HfPo(11-20) slab in #194, 5.6 Å thick by GGA-PBEsol => N(E) within ~0.4 eV of EF 0.727 states/eV per atom